Simulation summary

Ti3Co2Li3 (P-62m)
functional: r2SCAN
V/N: 14.6 Å3/atom

Mo2C (P-31m), Co substituting for Mo, 1 in 18
functional: r2SCAN
substitutional energy: 1.12 eV

InGaAl3P5 (Imm2)
functional: optB88-vdW
hole effective mass (harmonic mean over directions): 0.300 m₀

Mo2SeS3, freestanding sheet
functional: WC
computed energy gap: 1.64 eV

RbCa2Cl5 (Immm)
functional: r2SCAN
V/N: 27.2 Å3/atom

BaFeTeO6 (P312), (11-20) surface, 10.2 Å film
functional: HSE06
electron affinity: 5.67 eV

Hf2NbAl (Cmcm)
functional: PBEsol
bulk modulus: 129 GPa

MoSn5 (I4/mcm), (100) surface plane, 3.6 Å thick film
functional: PBEsol
density of states within about 0.2 eV of the Fermi energy: 0.913 states/eV per atom

Sr2Pd4CuGe3 (C222), Au(Pd) (site 2 of 3), 1/12 substitution
functional: HSE12
density of states within about 0.4 eV of the Fermi energy: 0.346 states/eV per atom

L10 PdCd, (110) surface plane, 10.6 Å thick film
functional: mBEEF
remark: doubtful: it includes the strain energy of another functional's geometry
specific surface energy: 0.96 J m⁻²

PtPdTe3S (P3m1), freestanding sheet, 1 monolayer
functional: rev-vdW-DF2
remark: doubtful
WF: 4.37 eV

Ni10PbSiAs2 (I4/mmm)
functional: r2SCAN
density of states within about 0.4 eV of the Fermi energy: 0.542 states/eV per atom

V3Mo (Immm), (100) surface plane, 9.0 Å thick film
functional: r²SCAN+rVV10
WF: 4.00 eV

In8Al (I4/mmm), (100) surface, 20.3 Å film
functional: LDA
WF: 3.95 eV

CoAl3 (P63/mmc)
functional: BEEF-vdW
V/N: 14.1 Å3/atom

NdIrP (I41md), (110) surface, 4.3 Å film
functional: r2SCAN
specific surface energy: 1.20 J m⁻²

Ba3Sr3Sn2O2 (R-3m)
functional: PBEsol
bulk modulus: 45 GPa

Co2Sb3 (R-3c), (10-11) surface plane, 5.2 Å thick film
functional: HSE06
WF: 4.59 eV

SnSi6 (Cm), neutral V(Sn) (site 1 of 2), supercell size: 42 atoms
functional: HISS
remark: doubtful: the moment doesn't fit the electron count, so bands are partly filled on this k-mesh
computed E_gap (HOMO-LUMO): 0.000 eV
total spin moment ms of the cell: 1 Bohr magnetons
max. atomic spin moment ms: 0.249 Bohr magnetons

KRuO3 (P21/c), (010) surface plane, 8.2 Å thick film
functional: WC
remark: doubtful: it includes the strain energy of another functional's geometry
specific surface energy: 0.51 J m⁻²

Ti6CoS2 (P-62m), (10-10) surface plane, 11.6 Å thick film
functional: vdW-DF-cx
density of states within about 0.2 eV of the Fermi energy: 0.863 states/eV per atom
spin polarisation in the vicinity of the Fermi level: 2.37 %
max. atomic spin moment ms: 0.748 Bohr magnetons

CaSn2Se3 (C2/m), (010) surface, 19.0 Å film
functional: HSE06
electron affinity: 4.29 eV

MnPdS2 (R-3m)
functional: N12
remark: doubtful: it includes the strain energy of another functional's geometry
formation energy per atom: -0.30 eV/atom

HfNb2P (Cmcm), (010) surface plane, 14.7 Å thick film
functional: PET-OMat-S (machine-learned potential)
specific surface energy: 2.14 J m⁻²